Calculations on a Zn atom (bonded to 5 O; 3.98 Å from the defect) at interstitial H (charge -1; as a hydroxyl; nearest metals Zn at 2.4 Å, Zn at 2.5 Å, Ga at 2.8 Å, Ga at 2.9 Å and Zn at 2.9 Å) in amorphous In-Ga-Zn-O (In:Ga:Zn = 1:3:6) with LAK on r2SCAN geometries (remark: such values missed their lab check; a learned potential made the glass; it may ionize in a larger cell; metals trap two of the electrons, and in HSE06 such forms are almost never as stable as charge +1) yield a ⁶⁷Zn quadrupolar coupling constant C_Q of -10.6 MHz.

Calculations on a Zn atom (bonded to 3 O; to 4 O without the defect; 1.65 Å from the defect) at an O vacancy (charge 0; the missing O was bonded to 2 In and 2 Zn; nearest metals Zn at 1.7 Å, In at 1.8 Å, In at 2.5 Å, Zn at 2.6 Å and Zn at 3.5 Å) in amorphous In-Ga-Zn-O (In:Ga:Zn = 1:1:2) with LAK on r2SCAN geometries (remark: such values missed their lab check; a learned potential made the glass) yield a ⁶⁷Zn quadrupolar coupling constant C_Q of -16.0 MHz.

With HSE06 on r2SCAN geometries, we obtain for a Zn atom (bonded to 4 O; 2.51 Å from the defect) at an O vacancy (charge +2; the missing O was bonded to 1 In and 3 Zn; nearest metals Zn at 2.2 Å, In at 2.3 Å, Zn at 2.5 Å, Zn at 2.5 Å and Zn at 3.4 Å) in amorphous In-Ga-Zn oxide (In:Ga:Zn = 3:1:2) (remark: such values missed their lab check; a learned potential made the glass) a ⁶⁷Zn quadrupolar coupling constant C_Q of 35.6 MHz.

Calculations on a Zn atom (bonded to 4 O; 2.51 Å from the defect) at an O vacancy holding two H (charge 0; as two H on metals; the missing O was bonded to 3 In; nearest metals In at 2.0 Å, In at 2.3 Å, In at 2.8 Å, Zn at 3.5 Å and Zn at 3.6 Å) in amorphous In-Zn oxide (In:Zn = 1:5) with r2SCAN (remark: such values missed their lab check; a learned potential made the glass) yield a ⁶⁷Zn quadrupolar coupling constant C_Q of 15.4 MHz and an EFG asymmetry parameter η of 0.75.

Calculations on a Zn atom (bonded to 3 O; to 4 O without the defect; 3.77 Å from the defect) at an O vacancy holding one H (charge -1; as H on metal; the missing O was bonded to 1 In, 1 Ga and 1 Zn; nearest metals Zn at 1.8 Å, In at 1.8 Å, In at 2.8 Å, In at 2.9 Å and Ga at 3.1 Å) in amorphous In-Ga-Zn-O (In:Ga:Zn = 4:2:3) with LAK on r2SCAN geometries (remark: such values missed their lab check; a learned potential made the glass; metals trap two of the electrons, and in HSE06 such forms are almost never as stable as charge +1) yield a ⁶⁷Zn quadrupolar coupling constant C_Q of 48.2 MHz.

Calculations on a Zn atom (bonded to 4 O; 3.76 Å from the defect) at an O vacancy (charge 0; the missing O was bonded to 4 Zn; nearest metals Zn at 1.5 Å, Zn at 1.5 Å, Zn at 1.8 Å, Ga at 2.9 Å and Zn at 3.0 Å) in a-GaZnO (Ga:Zn = 1:2) with HSE06 on r2SCAN geometries (remark: such values missed their lab check; a learned potential made the glass) yield a ⁶⁷Zn quadrupolar coupling constant C_Q of -9.3 MHz.

With r2SCAN, we obtain for a Zn atom (bonded to 4 O at 1.82 to 2.04 Å) in low-density a-InGaZnO4 model with ρ = 4.75 g·cm⁻³ (sample 5, generated by quenching, no defect introduced) (remark: such values missed their lab check; a learned potential made the glass) a ⁶⁷Zn quadrupolar coupling constant C_Q of -29.3 MHz and an EFG asymmetry parameter η of 0.18.

With LAK on r2SCAN geometries, we obtain for a Zn atom (neighbours O at 1.94, 1.96 and 2.09 Å; H at 1.75 Å; nearest metal In at 3.02 Å; 1.75 Å from the defect) at an O vacancy holding one H (charge +1; as H on metal; the missing O was bonded to 1 In and 2 Zn; nearest metals Zn at 1.8 Å, In at 2.0 Å, Zn at 3.0 Å, Zn at 3.1 Å and Ga at 3.1 Å) in amorphous In-Ga-Zn-O (In:Ga:Zn = 1:1:4) (remark: such values missed their lab check; a learned potential made the glass) a ⁶⁷Zn quadrupolar coupling constant C_Q of -17.9 MHz and an EFG asymmetry parameter η of 0.63.

With HSE06 on r2SCAN geometries, we obtain for a Zn atom (bonded to 5 O at 1.97 to 2.44 Å) in a-InZnO (In:Zn = 1:3) (sample 2, generated by quenching, no defect introduced) (remark: such values missed their lab check; a learned potential made the glass) a ⁶⁷Zn quadrupolar coupling constant C_Q of 10.3 MHz.

With LAK on r2SCAN geometries, we obtain for a Zn atom (bonded to 4 O; to 5 O without the defect; 2.11 Å from the defect) at an O vacancy (charge +2; the missing O was bonded to 1 In, 1 Ga and 2 Zn; nearest metals Zn at 2.1 Å, Zn at 2.1 Å, In at 2.4 Å, Ga at 2.6 Å and In at 3.0 Å) in amorphous In-Ga-Zn oxide (In:Ga:Zn = 2:1:3) (remark: such values missed their lab check; a learned potential made the glass) a ⁶⁷Zn quadrupolar coupling constant C_Q of -25.9 MHz.

With r2SCAN, we obtain for a Zn atom (bonded to 5 O at 1.93 to 2.13 Å) in a-InZnO (In:Zn = 1:1) (sample 3, generated by quenching, no defect introduced) (remark: such values missed their lab check; a learned potential made the glass) a ⁶⁷Zn quadrupolar coupling constant C_Q of 9.1 MHz and an EFG asymmetry parameter η of 0.87.